Simulation summary

InPd₃Sc₄ (#166) by DFT (PBEsol) -> lowest optical phonon at the zone centre (negative if imaginary) 14.24 cm⁻¹
GeSe₂ (#166) by r2SCAN+D3(BJ) -> density 5.477 g/cm³, mean distance to the nearest neighbour 2.553 Å, lattice constant a 3.587 Å, lattice constant c 18.82 Å, mean distance from the Ge site to its 6 nearest neighbours 2.553 Å; vs observed: GeSe2 (amorphous): density = 4.16 g/cm³ (293 K)
ZnSnSb2 (I-42d) by PET-MAD-S 1.6 (machine-learned potential) -> formation energy -0.11 eV per atom
Rb3NbO4 (I-42m) by DFT (PBEsol) -> elastic Debye temperature 183.6 K
BaCo2Si (P63/mmc) by hybrid DFT (HSE06) -> calculated band gap 0.00 eV
AsCu₃S₃Se (#38) by mBEEF (remark: doubtful: it includes the strain energy of another functional's geometry) -> energy relative to the Cm order 1.627 meV/atom
RbKZnTe (F-43m) by optB88-vdW -> elastic constant C44 9.58 GPa, Poisson's ratio (Hill average) 0.269, longitudinal speed of sound in a polycrystal 2.723 km/s, transverse speed of sound in a polycrystal 1.530 km/s, elastic Debye temperature 152.5 K
Y4SiGeSe2 (Cmmm) by SCAN (remark: doubtful: it includes the strain energy of another functional's geometry) -> formation energy -1.55 eV per atom
F (#61) by rVV10 -> electron effective mass 3.41 electron masses
Pb2YNbO6 (C2/m), +0.8% biaxial strain in the (001) plane by DFT (LDA) -> calculated smallest direct gap 2.123 eV
As₃GaIn₇Sb₅ (#156) by HSE12s -> calculated band gap 0.00 eV
IrBi2 (C2/m) by rev-vdW-DF2 -> density of states within about 0.2 eV of the Fermi level 0.545 states/eV per atom
STeY (#8), lattice fixed to that of YSeS by SCAN+rVV10 -> calculated smallest direct gap 1.611 eV
HgCoS2 (R-3m) by DFT (LDA) -> density of states within about 0.2 eV of the Fermi level 0.490 states/eV per atom, mean Fermi velocity 4.308 10⁵ m/s, elastic constant C11 168.0 GPa, elastic constant C12 83.02 GPa, elastic constant C13 71.17 GPa, elastic constant C33 209.5 GPa
CdMgTe₄Zn₂ (#38) by hybrid DFT (HSE06) -> calculated band gap 2.04 eV
Al₃In₂N₄Sb (#44) by DFT (PBEsol) -> density of states within about 0.2 eV of the Fermi level 0.145 states/eV per atom